Formula, Symmetry, Method, Remark, Result
SrPt2Ge2, I4/mmm, PBE, -, magnetization M 0.0 μB per atom
AcSi2H, P3m1, r²SCAN, -, magnetization M 0.0 μB per atom
TlSbO3, R-3, G0W0 from r2SCAN (with r2SCAN's spin-orbit coupling added), -, calculated G0W0+SOC direct band gap 4.44 eV; calculated minimum direct gap minus fundamental gap from G0W0 with spin-orbit coupling 0.00 eV
Ta2CSe2, P-3m1, "r2SCAN, from the optical spectrum", -, Drude plasma energy ħω_p 3.24 eV
AlSbO4, I-4, HSE06, -, calculated bandgap 5.1 eV
Ti7C3O5, P3m1, r2SCAN+rVV10, -, "plasma frequency anisotropy (ωp,max − ωp,min) 4.08 eV"
TlBO2, P2_1, r2SCAN+rVV10, -, "frequency of the softest optical mode at the Brillouin-zone center 48 1/cm; highest optical phonon frequency for q → 0 including the nonanalytic term 1490 1/cm; minimum principal static dielectric constant εs,min 7.06"
IrSiAs, Pmn2_1, r²SCAN, -, density 10.03 g/cm^3; E_hull (compound itself excluded from the hull) 88 meV atom⁻¹; E_coh per atom 5.40 eV per atom
Li2MnBr6, P-31m, r2SCAN+U, -, "maximum local moment m_max 3.99 μB; μ_0M_s 0.16 T; modulus of the electron spin polarization P(EF) 95 %; lowest energy among non-FM spin configurations, referenced to FM 12 meV per magnetic atom"
Th2IrReI2, R3m, r²SCAN, the magnetic order is undecided, magnetization M 0.1 μB per atom
BaUO2Br6, P1, PBEsol, -, volume per atom 32 Å³/atom
Lu2Se2ClF, Cmcm, r2SCAN+D4, without LO-TO splitting, highest-frequency Γ mode without LO–TO splitting 508 1/cm
LiCaP, Pnma, a fit to the RPA's screening (on r2SCAN's bands), -, inverse screening radius 1.22 Å⁻¹
Rb2LiTeI, P4/nmm, r²SCAN, -, volume per atom 40 Å³/atom
MgMnI4, R-3m, r2SCAN+rVV10, -, "maximum local moment m_max 4.54 μB; μ_0M_s 0.00 T; lowest energy among non-FM spin configurations, referenced to FM -1 meV per magnetic atom"
NbPtSn, P6_3mc, r²SCAN, -, volume per atom 18 Å³/atom
YB2C2, P4/mbm, "PBEsol, quasi-harmonic to first order", -, "αL (directional mean, 300 K, PBEsol) 6.1 ×10⁻⁶ K⁻¹; mean linear CTE (300–1000 K, PBEsol) 7.7 ×10⁻⁶ K⁻¹; mode-averaged Grüneisen parameter at room temperature calculated with the PBEsol functional 1.21; thermal pressure coefficient αK_T at room temperature (PBEsol) 2.88 MPa/K; αa at room temperature (PBEsol) 1.5 ×10⁻⁶ K⁻¹; PBEsol linear thermal expansion coefficient along the b axis at room temperature 1.5 ×10⁻⁶ K⁻¹"
CsSnSb, Pnma, r2SCAN+rVV10, -, magnetization M 0.0 μB per atom
Hg2CdCl4, C2/m, HSE06+D3, -, calculated direct band gap 3.70 eV; density 5.88 g/cm^3; E_hull (compound itself excluded from the hull) 64 meV atom⁻¹
chalcopyrite BeSiAs2, -, r²SCAN, -, shear modulus of elasticity 64 GPa; E 153 GPa
KLuZn2Ge2, P-3m1, r²SCAN, -, transport spin polarization (negative if minority spins dominate) 0.0 %; minimum plasma frequency over all directions 0.55 eV; max. eigenvalue of the ωp tensor 2.65 eV; product of bulk resistivity and electron mean free path 59.6 10⁻¹⁶ Ω m²; ρλ figure of merit along the optimum axis 42.2 10⁻¹⁶ Ω m²; resistivity times electron mean free path along the axis where the product is largest 339.5 10⁻¹⁶ Ω m²
TlBiP2S6, P2_1, HSE06 with spin-orbit coupling, -, HSE06 Rashba coefficient αR at the CBM 1.37 eV Å; HSE06 single-axis weight of the spin polarisation at the bottom of the conduction band 100 %; overall single-axis fraction of the CBM spin texture (HSE06) 97 %; valley splitting at the valence band maximum (HSE06) 0.000 meV; direct–fundamental bandgap difference ΔEg in HSE06 with SOC 0.10 eV
Yb2GaSi2, P4/mbm, r²SCAN, -, density 7.85 g/cm^3; E_hull (compound itself excluded from the hull) 45 meV atom⁻¹; E_coh per atom 3.87 eV per atom; total density of states (TDOS) at EF 0.85 per eV per atom
Zn3B7O13Cl, R3c, r2SCAN+rVV10, -, ε(0) 8